compound, system, theory, remark, result
"cubic SiC (3C, F-43m) with 6.25% of the carbon atoms replaced by titanium (3.0×10²¹ cm⁻³)", "periodic doping, neutral charge state, lattice vectors held at pristine r2SCAN values, 3m symmetry at the dopant, SOC off", r2SCAN meta-GGA, not checked against measurements; the valence band edge is ill-defined, shift of the lowest VBM sublevel (doped − undoped) -0.509 eV; spectral weight of the lowest sublevel of the split valence band edge 38 %; valence band edge shift due to doping (second split component from the bottom) -0.468 eV; spectral weight w of the second-lowest-lying state split from the VB edge 22 %; ΔE_VB of the third-lowest split valence band edge level on doping 1.081 eV; SW of the third-lowest valence-band-edge sublevel 22 %
"heavily vanadium-doped silicon (Fd-3m, 3.12% of sites substituted, 1.5×10²¹ cm⁻³)", "periodic dopants in charge state q = 0, undoped lattice parameters from r2SCAN, w/o SOC", LAK on r²SCAN geometries, not checked against measurements; its carriers are neither clearly free nor bound; the valence band edge is ill-defined, "ΔE on doping, lowest split VBM level (minority spin) -0.658 eV; spectral weight of the lowest sublevel of the split VB edge for minority spin 18 %; shift due to doping of the second-lowest minority-spin level arising from the splitting of the valence band maximum (VBM) 0.122 eV; minority-spin spectral weight of the second-lowest level of the split valence band edge 72 %"
"F_O-doped Zn2SnO4 (P4122) at 6.25% site fraction, 3.1×10²¹ F/cm³", "neutral dopants in a periodic supercell, site with 3 Zn and 1 Sn neighbours, lattice fixed at the undoped host's r2SCAN values, site symmetry 1, without spin-orbit coupling", r2SCAN meta-GGA, "not checked against measurements; another form is close in energy, and other methods may prefer it", shift of the lowest VBM sublevel (doped − undoped) -0.053 eV; spectral weight of the lowest sublevel of the split valence band edge 43 %; valence band edge shift due to doping (second split component from the bottom) 0.053 eV; spectral weight w of the second-lowest-lying state split from the VB edge 32 %
"Ta_Zn-doped Zn2SnO4 (P4122) at 6.25% site fraction, 1.5×10²¹ Ta/cm³", "neutral impurity under periodic boundary conditions, site surrounded by 6 O, site-symmetry group 1, cell held at the undoped r2SCAN lattice, without spin-orbit coupling", r2SCAN meta-GGA, not checked against measurements; its carriers are neither clearly free nor bound, "energy shift on doping of the lowest component of the split valence band maximum in the majority-spin channel -0.370 eV; spectral weight of the lowest level of the split valence band edge (majority spin) 9 %; ΔE_VBM (doped − undoped, 2nd-lowest sublevel, maj. spin) -0.117 eV; majority-spin spectral weight of the second-lowest VBM sublevel 16 %; energy shift on doping of the third-lowest valence-band-edge state, majority spin -0.068 eV; spectral weight of the third-lowest component of the split valence band edge, spin majority 14 %"
2H-MoSe2 (P63/mmc) with C on 2.08% of the Se sites (6.7×10²⁰ cm⁻³), "bulk layered crystal, periodic array of neutral dopants, at the undoped r2SCAN+rVV10 lattice, no spin-orbit coupling", TASK on r²SCAN+rVV10 geometries, not checked against measurements, shift of the lowest VBM sublevel (doped − undoped) -0.142 eV; spectral weight of the lowest sublevel of the split valence band edge 80 %; valence band edge shift due to doping (second split component from the bottom) 0.696 eV; spectral weight w of the second-lowest-lying state split from the VB edge 15 %
P63mc 4H-SiC with 2.78% Cd occupancy of the Si sublattice (1.3×10²¹ cm⁻³), "periodically repeated neutral dopants, h site coordinated by 4 C, r2SCAN lattice constants of the pristine host, site symmetry 3m, no SOC", r2SCAN meta-GGA, "not checked against measurements; another form is close in energy, and other methods may prefer it; the valence band edge is ill-defined", "energy shift on doping of the lowest component of the split valence band maximum in the majority-spin channel -0.227 eV; spectral weight of the lowest level of the split valence band edge (majority spin) 58 %; ΔE_VBM (doped − undoped, 2nd-lowest sublevel, maj. spin) 0.327 eV; majority-spin spectral weight of the second-lowest VBM sublevel 37 %"
ZnO:H (P6₃mc) with [H] = 5.9×10²⁰ cm⁻³ (1.39% of O sites), "periodic dopants in charge state q = 0, undoped lattice parameters from r2SCAN, w/o SOC", LAK on r²SCAN geometries, not checked against measurements, shift of the lowest VBM sublevel (doped − undoped) -0.277 eV; spectral weight of the lowest sublevel of the split valence band edge 11 %; valence band edge shift due to doping (second split component from the bottom) 0.009 eV; spectral weight w of the second-lowest-lying state split from the VB edge 83 %
"substitutionally Ga-doped MgZnO2 (Pmc21, 12.5% of Zn sites, 2.6×10²¹ cm⁻³)", "ordered alloy, periodically repeated neutral dopants, lattice constants fixed at the undoped r2SCAN values, no SOC", HSE06 on r²SCAN geometries, not checked against measurements, shift of the lowest VBM sublevel (doped − undoped) -0.498 eV; spectral weight of the lowest sublevel of the split valence band edge 11 %; valence band edge shift due to doping (second split component from the bottom) -0.074 eV; spectral weight w of the second-lowest-lying state split from the VB edge 79 %